Simulation summary

| formula | system | method | remark | activation barrier relative to the adsorbed state [eV] | ETS − E(separated reactants) [eV] | reverse activation energy [eV] |
|---|---|---|---|---|---|---|
| adsorbate-free Si(001)-(2×1) | reaction PH3(g) → PH2* + H* (dissociative adsorption) at neighbouring atoms of two dimers in one row (bare Si and bare Si), 2.36 nm² supercell | r²SCAN+rVV10 | this method missed its lab check on barriers; the path was followed in a higher electronic state | 0.43 | -0.87 | 1.39 |